Computed values

With HSE06 hybrid DFT, we obtain for Ag2 Au1 S4 Ti1 Tl1 in P-42m (remark: doubtful: it includes the strain energy of another functional's geometry) an energy of mixing from Ag3TlTiS4 and Au3TlTiS4 in the P-43m structure of -1.131 meV/atom. With GGA-PBEsol, we obtain for AgAu2TlTiS4 in P-42m (remark: doubtful: the cell and its end members may not have kept one structure) an energy of mixing from Ag3TlTiS4 and Au3TlTiS4 in the P-43m structure of 0.259 meV/atom.